First-principles data

| Formula | Space group | Case | Method | Remark | E_form [eV atom⁻¹] | measured |
|---|---|---|---|---|---|---|
| VAu | Pm-3m | - | PET-OMat-S (machine-learned potential) | - | 0.13 | - |
| BCo4U | P6/mmm, #191 | - | DFT-PBEsol | doubtful | -0.30 | - |
| BiMn2Na3O6 | C2, #5 | - | rMS-RPBEl | doubtful: it includes the strain energy of another functional's geometry | -1.45 | - |
| C6Cu3FeN6 | P-31m, #162 | - | DFT-PBEsol | - | 0.35 | - |
| Mg3Se5TeZn3 | P3m1, #156 | - | DFT-PBEsol | - | -0.88 | - |
| AgAu3Bi2In2 | Fmmm, #69 | - | DFT-r2SCAN | doubtful: it includes the strain energy of another functional's geometry | 0.06 | - |
| ordered Cd0.8Hg0.2Se | I-4, #82 | - | MACE-MPA-0 (machine-learned potential) | - | -0.55 | - |
| Br2CrI | C2, #5 | FM | DFT-r2SCAN | doubtful: it includes the strain energy of another functional's geometry | -1.08 | Br2CrI (phase not stated): formation enthalpy = -79 kcal/mol (298 K) |
| NY5 | R-3m, #166 | - | DFT-r2SCAN | - | -0.59 | - |
| LiFeO3 | R-3 | - | SOGGA | doubtful: it includes the strain energy of another functional's geometry | -1.45 | - |
| KAuC2N2 | R-3m | - | DFT-PBEsol | - | 0.00 | - |
| Pb4Se5Sn | R-3m, #166 | - | optB88-vdW | doubtful: it includes the strain energy of another functional's geometry | -0.65 | - |
| Cu2Ni7 | P-31m, #162 | - | DFT-HSE06 | doubtful: the cell isn't fully relaxed | -0.02 | - |
| CsF6HgIn | P312, #149 | - | OFR2 | - | -2.23 | - |
| FeB-type HfSi | - | - | MS-PBEl | - | -0.77 | formation enthalpy = -142 kJ/mol (298 K) |
| C5NbSi3W | P3m1, #156 | - | vdW-DF-C09 | doubtful: it includes the strain energy of another functional's geometry | 0.06 | - |
| CuPd5Sn4 | P4/mmm, #123 | - | DFT-r2SCAN | - | -0.29 | - |
| S4Sn3Te2 | P-3m1, #164 | - | TPSS | doubtful: it includes the strain energy of another functional's geometry | -0.25 | - |
| Ag4Pb | R-3m | - | DFT (LDA) | - | 0.16 | - |
| IrTi4Zn3 | Pmmm, #47 | - | DFT-r2SCAN | doubtful: it relaxed to a cell whose proportions differ from the given one's by over 8% | -0.42 | - |
| AsRhS | Pmn21, #31 | - | WC | doubtful: it includes the strain energy of another functional's geometry | -0.65 | - |
| AuCuO4Sr2 | C2/m, #12 | - | SevenNet-l3i5 (machine-learned potential) | - | -1.58 | - |
| Pt2RhAl3 | P4/mmm | - | DFT-PBEsol | - | -0.98 | - |
| HfPt2Y | P4/mmm, #123 | - | DFT-HSE06 | doubtful: it includes the strain energy of another functional's geometry | -1.26 | - |